With r²SCAN, we obtain for helium at an interstitial site in RbIr2Sb2 (I4/mmm) an interstitial helium binding energy of -0.65 eV, a partial atomic volume of a single added He atom of 9.6 Å3 and a net spin moment change of the simulation cell after inserting one helium atom of 0.00 μB.
With r²SCAN, we obtain for helium at an interstitial site in HfTaN (P4/nmm) an interstitial helium binding energy of -3.79 eV, a partial atomic volume of a single added He atom of 6.9 Å3 and a net spin moment change of the simulation cell after inserting one helium atom of 0.00 μB.
With r²SCAN, we obtain for helium at an interstitial site in TiTaSi (Fddd) an interstitial helium binding energy of -2.97 eV, a partial atomic volume of a single added He atom of 4.8 Å3 and a net spin moment change of the simulation cell after inserting one helium atom of 0.00 μB.
Calculations on helium at an interstitial site in YGe64 (P-43m) with r²SCAN yield an interstitial helium binding energy of -0.81 eV, a partial atomic volume of a single added He atom of 4.7 Å3 and a net spin moment change of the simulation cell after inserting one helium atom of 0.00 μB.
With r²SCAN, we obtain for helium at an interstitial site in Hf3ZnN (Cmcm) an interstitial helium binding energy of -2.79 eV, a partial atomic volume of a single added He atom of 4.5 Å3 and a net spin moment change of the simulation cell after inserting one helium atom of 0.00 μB.
With r²SCAN, we obtain for helium at an interstitial site in Hf2S3 (C2/m) (remark: in a cell of 20 atoms) an interstitial helium binding energy of -0.55 eV and a partial atomic volume of a single added He atom of 4.4 Å3.
Calculations on helium at an interstitial site in Hf8N5 (P-4m2) with r²SCAN yield an interstitial helium binding energy of -3.26 eV, a partial atomic volume of a single added He atom of 4.0 Å3 and a net spin moment change of the simulation cell after inserting one helium atom of 0.00 μB.
With r²SCAN, we obtain for helium at an interstitial site in LaNi4Si (Cmmm) an interstitial helium binding energy of -2.07 eV, a partial atomic volume of a single added He atom of 5.0 Å3 and a net spin moment change of the simulation cell after inserting one helium atom of 0.00 μB.
With r²SCAN, we obtain for helium at an interstitial site in Pd8Cu2In (C2/m) an interstitial helium binding energy of -3.24 eV, a partial atomic volume of a single added He atom of 9.4 Å3 and a net spin moment change of the simulation cell after inserting one helium atom of 0.00 μB.
With r²SCAN, we obtain for helium at an interstitial site in Sc3GeN2 (P6_3/mmc) an interstitial helium binding energy of -2.26 eV, a partial atomic volume of a single added He atom of 7.6 Å3 and a net spin moment change of the simulation cell after inserting one helium atom of 0.00 μB.
With r²SCAN, we obtain for helium at an interstitial site in Zr3NbC4 (R-3m) an interstitial helium binding energy of -4.33 eV, a partial atomic volume of a single added He atom of 4.9 Å3 and a net spin moment change of the simulation cell after inserting one helium atom of 0.00 μB.
Calculations on helium at an interstitial site in MnP-type tungsten phosphide (Pnma) with r²SCAN yield an interstitial helium binding energy of -3.68 eV, a partial atomic volume of a single added He atom of 6.5 Å3 and a net spin moment change of the simulation cell after inserting one helium atom of 0.00 μB.